DFT results

Cu10Te4S13 (Cm, monoclinic), H_{i} center
functional: DD-RSH-CAM
remark: further charges may be stable
(+/-) CTL above the VBM: 1.07 eV
(+/-) CTL below the CBM: 0.41 eV

SmCsSiS4 (P212121, orthorhombic), V_{Si} center
functional: HSE06 hybrid DFT
remark: 4f levels left out
(2+/0) CTL above the VBM: 1.24 eV
(2+/0) CTL below the CBM: 2.58 eV
(0/2-) CTL above the VBM: 2.33 eV
(0/2-) CTL below the CBM: 1.49 eV
(2-/4-) CTL above the VBM: 3.38 eV
(2-/4-) CTL below the CBM: 0.44 eV

Sc2SeS2 (Immm, orthorhombic), Sc_{i} center
functional: r²SCAN with HSE06 band edges
remark: further charges may be stable
(3+/2+) CTL above the VBM: 1.59 eV
(3+/2+) CTL below the CBM: 0.54 eV
(2+/+) CTL above the VBM: 2.07 eV
(2+/+) CTL below the CBM: 0.06 eV

In5Ba2P5 (Pnma, orthorhombic), O_{P} center, 4c position, (x, y, z) = (0.38, 0.25, 0.51)
functional: HSE06 hybrid DFT
(+/-) CTL above the VBM: 0.45 eV
(+/-) CTL below the CBM: 0.40 eV

Ruddlesden–Popper In2La2BaO7, Sn_{In} center
functional: HSE06 hybrid DFT
remark: further charges may be stable
(+/0) CTL above the VBM: 4.07 eV
donor ionization energy (+/0): 0.01 eV

Mg2(BO3)F (Pnma), B vacancy
functional: r²SCAN with HSE06 band edges
(2+/+) CTL above the VBM: 0.38 eV
(2+/+) CTL below the CBM: 6.16 eV
(+/-) CTL above the VBM: 2.54 eV
(+/-) CTL below the CBM: 4.00 eV
(-/2-) CTL above the VBM: 3.24 eV
(-/2-) CTL below the CBM: 3.30 eV

AlAs, (C_{As}–V_{As}) defect complex
functional: HSE06 hybrid DFT
(2+/0) CTL above the VBM: 0.62 eV
(2+/0) CTL below the CBM: 1.47 eV
(0/2-) CTL above the VBM: 1.70 eV
(0/2-) CTL below the CBM: 0.39 eV

CaZnOS (P63mc), La on Ca's site
functional: HSE06 hybrid DFT
(+/0) CTL above the VBM: 4.00 eV
donor ionization energy (+/0): 0.04 eV